* rhombohedral La2CoMnO6: r2SCAN+U valence band effective density of states Nv at room temperature 7.2e+19 cm⁻³, energy offset ΔE to the next same-spin valence band 0.04 eV, E_VBM − E_VBM(opposite spin) 0.19 eV
* SrMgNiZn2 (Imm2): r²SCAN cell volume per atom 20 Å^3/atom
* CsMgNiCl6 (C2): HSE maximum absolute local magnetic moment on Ni (atomic-sphere integration) 1.06 Bohr magnetons
* SrYSb (I4/mmm): r2SCAN+rVV10 cell volume per atom 33 Å^3/atom
* Al2(HPO3)3·4H2O (P21): r²SCAN stiffness coefficient c44 33.2 GPa, stiffness coefficient c55 17.8 GPa, stiffness coefficient c66 33.5 GPa, stiffness coefficient c15 -4.1 GPa, stiffness coefficient c25 1.5 GPa, stiffness coefficient c35 3.2 GPa
* K3(B12H12)Br (R-3m): HSE calculated E_gap 6.2 eV
* Fe2CoGaC (C2/m): r²SCAN E_form 0.1 eV atom⁻¹
* BaSrYNbO6 (P222): HSE calculated E_gap 4.6 eV